r2SCAN+rVV10 run on NiCoY2O6 (R-3, rhombohedral) finished: max. atomic spin moment ms = 1.484 μB
HSE06 run on Sr2HfS4 (Pbam), (100) surface, 10.9 Å film finished: E_vac − E_CBM = 3.35 eV
optB88-vdW run on Ga3CuAs2Se2 (P-4m2, tetragonal), substitutional germanium on the arsenic site, 1/8 substitution (remark: doubtful: it includes the strain energy of another functional's geometry) finished: ΔE_sub = 0.71 eV
SOGGA run on ordered ZnS0.2Se0.4Te0.4 (Cm, monoclinic) (remark: doubtful) finished: hole effective mass mh* harmonically averaged over directions = 0.206 m_0
PBEsol run on (100)-oriented CuLa3 surface (Pnma, orthorhombic), film 3.5 angstroms in thickness (remark: doubtful: this method may have relaxed the cell to another structure than the given one) finished: workfunction = 3.07 eV
r²SCAN run on ordered SrNi2Mg1.5Zn1.5 (Cmmm, orthorhombic) finished: formation energy from the elements = -0.09 eV atom⁻¹
HSE06 run on Ni7Pt2Ca3 (R-3m, rhombohedral), neutral nickel-on-platinum antisite defect, 36-atom supercell, referenced to the pure elements (remark: doubtful: it includes the strain energy of another functional's geometry) finished: E_form = 0.34 eV
HSE06 run on InCuTiMg (P4mm, tetragonal) finished: calculated E_gap = 0.00 eV
PBEsol run on (101)-oriented Al5Cu2 surface (I4/mmm, tetragonal), film 8.3 angstroms in thickness (remark: doubtful) finished: electronic density of states near the Fermi level (within about 0.2 eV) = 0.345 states/eV per atom
r²SCAN run on IrTi3O (Cmcm, orthorhombic) finished: electronic density of states near the Fermi level (within about 0.4 eV) = 0.631 states/eV per atom
LDA run on Y4S3O4 (Amm2) finished: calculated largest energy gap near the Fermi level = 1.889 eV, calculated ε(lowest unoccupied) − ε(highest occupied) = 1.889 eV
optPBE-vdW run on InPd14Sb (P4/mmm, tetragonal) finished: electronic density of states near the Fermi level (within about 0.4 eV) = 1.114 states/eV per atom
r²SCAN run on SnAl2CdO6 (R3, rhombohedral), substitutional indium on the cadmium site, 1/7 substitution finished: calculated largest energy gap near the Fermi level = 2.742 eV, calculated ε(lowest unoccupied) − ε(highest occupied) = 0.000 eV
HSE06 run on CoNbSi (Pnma, orthorhombic) finished: mean atomic volume = 13.0 Å³/atom
MS-B86bl run on Ba4Sb3 (I-43d, cubic), substitutional strontium on the barium site, 1/16 substitution finished: electronic density of states near the Fermi level (within about 0.4 eV) = 0.968 states/eV per atom
PBEsol run on AlNaSi (P4/nmm, tetragonal), neutral silicon-on-aluminum antisite defect, 24-atom supercell, referenced to the pure elements finished: E_form = 0.52 eV
r²SCAN run on IrFeV3Ta3 (R3, rhombohedral) finished: polycrystalline transverse sound velocity = 2.942 km/s, ΘD (elastic) = 398.4 K
r²SCAN run on Au2ScMg (P6_3/mmc, hexagonal) finished: lattice constant a = 4.547 Å, c = 8.591 Å
r2SCAN+D3(BJ) run on SnHf3Se8 (P2/m, monoclinic), neutral interstitial oxygen, 24-atom supercell, referenced to the pure elements finished: E_form = -1.72 eV
r²SCAN run on SnPd4Sc2Mg (R-3m, rhombohedral), neutral vacant palladium site (next to 3 Mg, 6 Pd, 4 Sc and 1 Sn), 32-atom supercell, referenced to the pure elements finished: E_form = 1.64 eV
r²SCAN run on A15 trichromium silicide, substitutional magnesium on the silicon site, 1/8 substitution finished: ΔE_sub = 3.71 eV
r²SCAN run on (010)-oriented Ag2K2GeSe4 surface (Fddd, orthorhombic), film 10.2 angstroms in thickness finished: surface energy per unit area = 0.26 J/m²
HSE06 run on (100)-oriented TlHBr2 surface (I4/mcm, tetragonal), film 3.7 angstroms in thickness finished: IP = 6.98 eV
PBEsol run on Ni3CoSc4 (P4/mmm, tetragonal) finished: electronic density of states near the Fermi level (within about 0.4 eV) = 0.663 states/eV per atom, spin polarization near the Fermi level = 1.89 %, max. atomic spin moment ms = 0.439 μB
SevenNet-l3i5 (machine-learned potential) run on (11-20)-oriented Al2GdSi2 surface (P-3m1, trigonal), film 6.3 angstroms in thickness finished: surface energy per unit area = 1.04 J/m²
r²SCAN run on ScNiAl (P-62m), (10-10) surface, 11.8 Å film (remark: doubtful) finished: electronic density of states near the Fermi level (within about 0.2 eV) = 0.788 states/eV per atom
r2SCAN+D3(BJ) run on (010)-oriented PdTiSi surface (Pnma, orthorhombic), film 3.7 angstroms in thickness finished: workfunction = 4.48 eV
r2SCAN-L run on NbO-type molybdenum mononitride, neutral interstitial carbon, 24-atom supercell finished: electronic density of states near the Fermi level (within about 0.4 eV) = 0.350 states/eV per atom
r²SCAN run on YBiO2I2 (P4mm), neutral I-on-Bi antisite, 24-atom cell, from the pure elements (remark: doubtful: it includes the strain energy of another functional's geometry) finished: E_form = 4.07 eV
PBEsol run on Al2FeRu (Fm-3m, cubic) finished: electronic density of states near the Fermi level (within about 0.2 eV) = 1.036 states/eV per atom, avg. Fermi velocity vF = 3.450 10⁵ m/s, spin polarization near the Fermi level = -71.33 %, polycrystalline shear modulus in the Voigt-Reuss-Hill approximation = 100.9 GPa, E_VRH = 258.8 GPa, second-order elastic constant C11 = 291.2 GPa
PBEsol run on (010)-oriented K2HOBr surface (P2_1/m, monoclinic), film 4.2 angstroms in thickness finished: E_vac − E_CBM = 1.62 eV
r2SCAN+rVV10 run on tetragonal scheelite bismuth vanadate finished: calculated largest energy gap near the Fermi level = 2.419 eV, calculated ε(lowest unoccupied) − ε(highest occupied) = 2.419 eV